1. D0c Pt$_{3}$Al, germanium-for-platinum substitution (site 1 of 2), 16.7% Ge: r2SCAN D(E) averaged from about 0.4 eV below to about 0.4 eV above E$_{F}$ 0.425 states/eV per atom
2. CoSi4 [I4/mmm]: N12 D(E) averaged from about 0.4 eV below to about 0.4 eV above E$_{F}$ 0.249 states/eV per atom
3. MgCu2-type BaPt$_{2}$, copper-for-platinum substitution, 1 in 16: r2SCAN+rVV10 D(E) averaged from about 0.4 eV below to about 0.4 eV above E$_{F}$ 0.428 states/eV per atom
4. Ti$_{3}$Nb$_{3}$Co$_{7}$ [R3m, no. 160], neutral cobalt-on-titanium antisite defect (site 2 of 3), 52-atom cell: r2SCAN (remark: doubtful) D(E) averaged from about 0.4 eV below to about 0.4 eV above E$_{F}$ 1.013 states/eV per atom, DOS spin polarization near E$_{F}$ -19.46 %, net magnetic moment of the simulation cell (spin only) 31.66 Bohr magnetons, largest single-site spin moment (m$_{max}$) 1.807 Bohr magnetons
5. monoclinic BInNiRh2 [P2/m]: optB88-vdW D(E) averaged from about 0.4 eV below to about 0.4 eV above E$_{F}$ 0.388 states/eV per atom
6. Hf$_{3}$Zn$_{3}$N [Fd$\bar{3}$m, no. 227], lead-for-hafnium substitution, 1 in 12: vdW-DF2 D(E) averaged from about 0.4 eV below to about 0.4 eV above E$_{F}$ 0.570 states/eV per atom
7. Ni$_{2}$Cu$_{4}$Al$_{9}$ [P$\bar{3}$m1, no. 164]: vdW-DF2 D(E) averaged from about 0.4 eV below to about 0.4 eV above E$_{F}$ 0.270 states/eV per atom
8. AlB2-type ZrB2 [P6/mmm], Pb substituting for Zr, 1 in 8: LDA D(E) averaged from about 0.4 eV below to about 0.4 eV above E$_{F}$ 0.153 states/eV per atom
9. TaSn3S8 [P-3m1]: optB88-vdW D(E) averaged from about 0.4 eV below to about 0.4 eV above E$_{F}$ 0.199 states/eV per atom
10. LaCu$_{2}$GeSi [I4mm, no. 107], arsenic-for-silicon substitution, 1 in 5: HSE06 D(E) averaged from about 0.4 eV below to about 0.4 eV above E$_{F}$ 0.190 states/eV per atom
11. Ti$_{2}$V$_{10}$Cr$_{3}$Mo [Pmmm, no. 47]: PBEsol D(E) averaged from about 0.4 eV below to about 0.4 eV above E$_{F}$ 1.432 states/eV per atom, Hill-averaged shear modulus G$_{H}$ 39.40 GPa, isotropic Young's modulus in the Voigt–Reuss–Hill (VRH) scheme 111.0 GPa, largest normal-mode wavenumber at the simulation cell's Brillouin-zone center 300.8 cm^-1, mixing energy relative to TiV$_{5}$Mo$_{2}$ and TiV$_{5}$Cr$_{2}$ in the I4/mmm structure 2.040 meV atom⁻¹, Voigt-Reuss-Hill Poisson ratio ν$_{VRH}$ 0.408
12. MgSc$_{2}$CSn [P2/m, no. 10], calcium-for-magnesium substitution, 1 in 6: r2SCAN D(E) averaged from about 0.4 eV below to about 0.4 eV above E$_{F}$ 0.153 states/eV per atom
13. Ca5Ir2Bi [Fmmm], neutral Ir-on-Ca antisite (14-fold site), 32-atom cell: r2SCAN D(E) averaged from about 0.4 eV below to about 0.4 eV above E$_{F}$ 0.476 states/eV per atom
14. Y$_{5}$ZrSb$_{6}$ [C2/m, no. 12], neutral yttrium interstitial, 36-atom cell: HSE06 D(E) averaged from about 0.4 eV below to about 0.4 eV above E$_{F}$ 0.357 states/eV per atom
15. TiAuIn$_{2}$ [P4/mmm, no. 123], silver-for-indium substitution, 1 in 16: HSE06 D(E) averaged from about 0.4 eV below to about 0.4 eV above E$_{F}$ 0.475 states/eV per atom
16. Sr$_{3}$TaGa$_{2}$O$_{9}$ [P$\bar{3}$m1, no. 164]: vdW-DF3-opt1 D(E) averaged from about 0.4 eV below to about 0.4 eV above E$_{F}$ 0.454 states/eV per atom
17. MnFe2Co4Pd2 [P3m1]: HSE06 D(E) averaged from about 0.4 eV below to about 0.4 eV above E$_{F}$ 0.407 states/eV per atom, DOS spin polarization near E$_{F}$ -47.95 %, largest single-site spin moment (m$_{max}$) 3.633 Bohr magnetons
18. LaYSc2Zn2In2 [P-4m2]: PBEsol D(E) averaged from about 0.4 eV below to about 0.4 eV above E$_{F}$ 0.806 states/eV per atom, Hill-averaged shear modulus G$_{H}$ 28.12 GPa, isotropic Young's modulus in the Voigt–Reuss–Hill (VRH) scheme 73.78 GPa, largest normal-mode wavenumber at the simulation cell's Brillouin-zone center 204.4 cm^-1, Voigt-Reuss-Hill Poisson ratio ν$_{VRH}$ 0.312, speed of sound (longitudinal, polycrystalline) 4.110 km/s
19. Y$_{2}$Ni$_{3}$MnGe$_{4}$ [C222, no. 21], iron-for-nickel substitution (4-fold site), 1 in 9: r2SCAN (remark: not the ground state) D(E) averaged from about 0.4 eV below to about 0.4 eV above E$_{F}$ 0.469 states/eV per atom, DOS spin polarization near E$_{F}$ -7.38 %, net magnetic moment of the simulation cell (spin only) 13.49 Bohr magnetons, largest single-site spin moment (m$_{max}$) 3.694 Bohr magnetons
20. Y2HfN3 [P-3m1], Zr substituting for Hf, 1 in 4: PBEsol D(E) averaged from about 0.4 eV below to about 0.4 eV above E$_{F}$ 0.185 states/eV per atom
21. Ag$_{5}$Cu$_{2}$Au [Pmm2, no. 25]: r2SCAN D(E) averaged from about 0.4 eV below to about 0.4 eV above E$_{F}$ 0.266 states/eV per atom, mixing energy relative to Ag$_{5}$Cu$_{3}$ and Ag$_{5}$Au$_{3}$ in the Pmm2 structure -14.73 meV atom⁻¹
22. Sr$_{2}$Au$_{4}$AgSn$_{3}$ [P$\bar{4}$m2, no. 115], neutral gold-site vacancy (site 2 of 3), 30-atom cell: r2SCAN D(E) averaged from about 0.4 eV below to about 0.4 eV above E$_{F}$ 0.388 states/eV per atom
23. MoAl$_{4}$ [Cm, no. 8], platinum-for-aluminum substitution (site 4 of 7), 1 in 24: r2SCAN+D3(BJ) D(E) averaged from about 0.4 eV below to about 0.4 eV above E$_{F}$ 0.376 states/eV per atom
24. TiTaCo$_{2}$ [P4/mmm, no. 123], neutral titanium-on-tantalum antisite defect, 32-atom cell: r2SCAN D(E) averaged from about 0.4 eV below to about 0.4 eV above E$_{F}$ 0.768 states/eV per atom
25. Ag$_{3}$Te$_{2}$ [P2, no. 3]: r2SCAN D(E) averaged from about 0.4 eV below to about 0.4 eV above E$_{F}$ 0.474 states/eV per atom
26. La$_{2}$Cu$_{3}$Ga$_{4}$Al [P$\bar{4}$m2, no. 115], hafnium-for-lanthanum substitution, 1 in 8: HISS D(E) averaged from about 0.4 eV below to about 0.4 eV above E$_{F}$ 0.337 states/eV per atom
27. 6R-tantalum diselenide [R3m, no. 160], zirconium-for-tantalum substitution (site 1 of 2), 1 in 8: r2SCAN+SOC (remark: doubtful: the cells may differ in a second way, such as a distortion that only some of them made, so their differences needn't come from the stated change) D(E) averaged from about 0.4 eV below to about 0.4 eV above E$_{F}$ 0.453 states/eV per atom
28. Pt$_{5}$Ni$_{3}$Si$_{8}$ [Pm, no. 6], neutral platinum-site vacancy (site 1 of 5), 32-atom cell: vdW-DF3-opt2 D(E) averaged from about 0.4 eV below to about 0.4 eV above E$_{F}$ 0.261 states/eV per atom
29. Ti$_{2}$V$_{11}$ [R$\bar{3}$m, no. 166], neutral vanadium-site vacancy (16-fold site), 52-atom cell: PBEsol D(E) averaged from about 0.4 eV below to about 0.4 eV above E$_{F}$ 1.343 states/eV per atom
30. Hf$_{2}$CN [R3m, no. 160], neutral nitrogen-site vacancy, 28-atom cell: HSE06 D(E) averaged from about 0.4 eV below to about 0.4 eV above E$_{F}$ 0.307 states/eV per atom
31. BaCu3O4 [Cmmm], V substituting for Cu (site 1 of 2), 1 in 12: PBEsol D(E) averaged from about 0.4 eV below to about 0.4 eV above E$_{F}$ 0.356 states/eV per atom, DOS spin polarization near E$_{F}$ -14.75 %, net magnetic moment of the simulation cell (spin only) 3.381 Bohr magnetons, largest single-site spin moment (m$_{max}$) 0.399 Bohr magnetons
32. BiRuF$_{6}$ [R$\bar{3}$, no. 148], titanium-for-ruthenium substitution, 1 in 4: PBEsol D(E) averaged from about 0.4 eV below to about 0.4 eV above E$_{F}$ 0.595 states/eV per atom, largest single-site spin moment (m$_{max}$) 0.540 Bohr magnetons